KB2AsO6 (R-3)
functional: PBEsol
effective mass of electrons: 1.05 mₑ

C20H10N4O2 (P-1)
functional: HSE06+D3(BJ)
effective mass of electrons: 1.99 mₑ

KSnP (P63mc)
functional: WC
effective mass of electrons: 0.13 mₑ

Y4Ag4Se3STe4 (Pm), +1.8% shear strain between [001] and [010]
functional: PBEsol
remark: doubtful
effective mass of electrons: 0.61 mₑ

C6H3Cl2NO2 (P21/m), P = 6 GPa
functional: PBEsol+D3
remark: doubtful: the result may have an error that comes from the set-up or the analysis
effective mass of electrons: 2.50 mₑ

Sn2S3Se (P-1)
functional: rev-vdW-DF2
remark: doubtful
effective mass of electrons: 0.37 mₑ

Ba3ZrTi2O9 (Amm2), P = 3 GPa
functional: r2SCAN+rVV10
effective mass of electrons: 0.67 mₑ

ordered Mg0.25Hg0.75Se (C2/m)
functional: r²SCAN
effective mass of electrons: 0.41 mₑ

ordered Sn1.5Si1.5N4 (C2), +1.5% strain along the [001] axis, no transverse cell relaxation
functional: HSE06
effective mass of electrons: 0.28 mₑ

LaLiCdAs2 (P3m1), biaxially strained by -1.5% in the (0001) plane
functional: WC
effective mass of electrons: 0.37 mₑ

C2H5O3Re (P21/c)
functional: SG4
remark: doubtful
effective mass of electrons: 6.85 mₑ

BiPO4 (I41/a)
functional: PBEsol
effective mass of electrons: 0.61 mₑ

NiSeO3 (Pnma), -4.5% biaxial strain in (001), no Poisson relaxation
functional: PBEsol
remark: not the ground state; doubtful
effective mass of electrons: 3.91 mₑ

BaNaBiS3 (P21/m)
functional: PBEsol
effective mass of electrons: 0.29 mₑ

Y3Ga2Al2N7 (R3m)
functional: r²SCAN
effective mass of electrons: 0.36 mₑ

TlMnBr3 (Pm-3m), in the TlMnCl3 lattice
functional: r²SCAN
remark: doubtful
effective mass of electrons: 0.43 mₑ

Ca2CdO2I2 (C2/m)
functional: PBEsol
effective mass of electrons: 0.31 mₑ

Sr2P2O2Se3 (C2/m)
functional: r²SCAN
remark: doubtful
effective mass of electrons: 0.32 mₑ

HgMg4Se2Te3 (R3m)
functional: SOGGA
effective mass of electrons: 0.11 mₑ

MgAsP (Pna21)
functional: mBEEF
effective mass of electrons: 0.52 mₑ

Cd4SSe2Te (R3m)
functional: r²SCAN
effective mass of electrons: 0.09 mₑ

KLiZn3O4 (Cm), +1.5% biaxial strain in (001), no Poisson relaxation
functional: PBEsol
effective mass of electrons: 0.28 mₑ

Cs3PSeS2 (Cc)
functional: r²SCAN
effective mass of electrons: 0.69 mₑ

InGa4AlP6 (Pmm2)
functional: HSE06
remark: doubtful
effective mass of electrons: 0.37 mₑ

C26H10F2N4S2 (P-1), P = 4 GPa
functional: r2SCAN+D3(BJ)
remark: doubtful: the cell isn't fully relaxed
effective mass of electrons: 0.78 mₑ

ZrSiC2 (P3m1), biaxially strained by +1.5% in the (0001) plane
functional: revTPSS
effective mass of electrons: 0.35 mₑ

BaZrO3 (I4/mcm), shear strain of +2.25% between the [100] and [001] directions
functional: r²SCAN
remark: doubtful: the result may have an error that comes from the set-up or the analysis
effective mass of electrons: 0.53 mₑ

Ca3WO6 (Fm-3m), P = 3 GPa
functional: LDA
remark: doubtful
effective mass of electrons: 0.79 mₑ

Hg2Zn3S5 (R3m)
functional: r²SCAN
effective mass of electrons: 0.13 mₑ

AgAlSe2 (P3m1)
functional: LDA
effective mass of electrons: 0.09 mₑ

C5H5NO3S (P21/c), P = 1.5 GPa
functional: rMS-RPBEl
effective mass of electrons: 2.09 mₑ

Ag2PuCl6 (C2/m)
functional: HSE06
remark: doubtful
effective mass of electrons: 6.36 mₑ